With r²SCAN, we obtain for In3Sr3Ba [No. 166] a unscreened plasma energy of free electrons of 2.90 eV, a lowest plasmon of 9.52 eV, a plasmonic quality −ε1/ε2 at 633 nm of 0.20, a sunlight absorbed by an opaque piece of 43 %, a daylight through a 10 nm film of 43 % and a width of hyperbolic range of 0.00 eV.

Calculations on Au6La2Ge3 [No. 189] with r²SCAN yield a unscreened plasma energy of free electrons of 3.41 eV, a least unscreened plasma energy over polarisations of 2.83 eV, a lowest plasmon of 11.67 eV, a plasmonic quality −ε1/ε2 at 633 nm of 0.14, a sunlight absorbed by an opaque piece of 42 % and a daylight through a 10 nm film of 30 %.

Calculations on Sc2Pd3Au3 [R32] with r²SCAN yield a unscreened plasma energy of free electrons of 3.97 eV, a lowest plasmon of 10.13 eV, a sunlight absorbed by an opaque piece of 47 %, a daylight through a 10 nm film of 23 %, a width of hyperbolic range of 0.00 eV and a mean interband ε2 from 800 to 2500 nm of 20.

Calculations on Rh3S8 [No. 148] with r²SCAN yield a unscreened plasma energy of free electrons of 2.14 eV, a least unscreened plasma energy over polarisations of 1.26 eV, a sunlight absorbed by an opaque piece of 59 %, a daylight through a 10 nm film of 28 % and a mean interband ε2 from 800 to 2500 nm of 5.3.

With r²SCAN, we obtain for Al9Y2Ca [No. 166] a unscreened plasma energy of free electrons of 3.52 eV, a least unscreened plasma energy over polarisations of 3.35 eV, a lowest plasmon of 14.26 eV, a plasmonic quality −ε1/ε2 at 633 nm of 0.47, a sunlight absorbed by an opaque piece of 32 % and a daylight through a 10 nm film of 17 %.

Calculations on Ni2RuRh5 [I4/mmm] with r²SCAN yield a unscreened plasma energy of free electrons of 7.05 eV, a lowest plasmon of 8.86 eV, a plasmonic quality −ε1/ε2 at 633 nm of 0.81, a sunlight absorbed by an opaque piece of 21 %, a daylight through a 10 nm film of 11 % and a width of hyperbolic range of 0.00 eV.

With r²SCAN, we obtain for NiAs-type iron mononitride [No. 194] a unscreened plasma energy of free electrons of 2.51 eV, a least unscreened plasma energy over polarisations of 2.39 eV, a lowest plasmon of 10.54 eV, a plasmonic quality −ε1/ε2 at 633 nm of 0.24, a sunlight absorbed by an opaque piece of 40 % and a daylight through a 10 nm film of 24 %.

With r²SCAN, we obtain for Sn8RhCa2 [No. 123] a unscreened plasma energy of free electrons of 3.58 eV, a least unscreened plasma energy over polarisations of 2.80 eV, a lowest plasmon of 13.58 eV, a plasmonic quality −ε1/ε2 at 633 nm of 0.74, a sunlight absorbed by an opaque piece of 26 % and a daylight through a 10 nm film of 17 %.

Calculations on MnCr2V3 [No. 123] with r²SCAN yield a unscreened plasma energy of free electrons of 5.17 eV, a least unscreened plasma energy over polarisations of 4.83 eV, a lowest plasmon of 10.33 eV, a sunlight absorbed by an opaque piece of 43 %, a daylight through a 10 nm film of 17 % and a width of hyperbolic range of 0.00 eV.

With r²SCAN, we obtain for YCoSn3 [I4mm] a unscreened plasma energy of free electrons of 3.00 eV, a least unscreened plasma energy over polarisations of 2.72 eV, a lowest plasmon of 13.97 eV, a sunlight absorbed by an opaque piece of 41 %, a daylight through a 10 nm film of 20 % and a width of hyperbolic range of 0.00 eV.

With r²SCAN, we obtain for Au3Ag2Sr [No. 63] a unscreened plasma energy of free electrons of 4.21 eV, a least unscreened plasma energy over polarisations of 3.44 eV, a plasmonic quality −ε1/ε2 at 633 nm of 0.65, a sunlight absorbed by an opaque piece of 36 %, a daylight through a 10 nm film of 33 % and a width of hyperbolic range of 0.00 eV.

With r²SCAN, we obtain for LaMnC2 [Amm2] a unscreened plasma energy of free electrons of 2.47 eV, a least unscreened plasma energy over polarisations of 1.78 eV, a lowest plasmon of 13.57 eV, an interband onset of 0.55 eV, a sunlight absorbed by an opaque piece of 59 % and a daylight through a 10 nm film of 28 %.

With r2SCAN+rVV10, we obtain for Ir2SnTe6 [No. 12] a unscreened plasma energy of free electrons of 2.80 eV, a least unscreened plasma energy over polarisations of 2.02 eV, a lowest plasmon of 17.97 eV, a sunlight absorbed by an opaque piece of 51 %, a daylight through a 10 nm film of 23 % and a width of hyperbolic range of 0.00 eV.

Calculations on Ta3Te2 [I4/mmm] with r2SCAN+rVV10 yield a unscreened plasma energy of free electrons of 4.25 eV, a least unscreened plasma energy over polarisations of 1.76 eV, a lowest plasmon of 20.37 eV, a sunlight absorbed by an opaque piece of 49 %, a daylight through a 10 nm film of 28 % and a width of hyperbolic range of 0.27 eV.

With r²SCAN, we obtain for ZnCuNiHf [No. 216] a unscreened plasma energy of free electrons of 4.76 eV, a lowest plasmon of 14.34 eV, a plasmonic quality −ε1/ε2 at 633 nm of 0.12, a sunlight absorbed by an opaque piece of 41 %, a daylight through a 10 nm film of 36 % and a mean interband ε2 from 800 to 2500 nm of 40.

With r²SCAN, we obtain for Ga3Ni4Y2 [No. 64] a unscreened plasma energy of free electrons of 3.42 eV, a least unscreened plasma energy over polarisations of 3.16 eV, a lowest plasmon of 14.66 eV, a plasmonic quality −ε1/ε2 at 633 nm of 0.23, a sunlight absorbed by an opaque piece of 39 % and a daylight through a 10 nm film of 27 %.